* Cs2Cd2SSe2 (space group C2/m), +1% biaxial strain in the (100) plane: PBEsol E(ε) − E(0) 0.785 meV atom⁻¹, mean in-plane normal stress in the tension-positive convention 0.379 GPa
* MgZrN2 (space group R-3m), +2% biaxial strain in the (0001) plane: HSE06 theoretical Eg^dir 3.174 eV
* ordered Hg0.75Zn0.25S0.5Te0.5 (space group Pmm2), -2.4% biaxial strain in the (001) plane: Stillinger-Weber (force field) E(ε) − E(0) 5.713 meV atom⁻¹, mean in-plane normal stress in the tension-positive convention -1.422 GPa
* K4ZnSb2 (space group R-3m): HSE06 (remark: without LO-TO splitting) highest phonon wavenumber at q = 0 (without LO–TO splitting) 278 cm^-1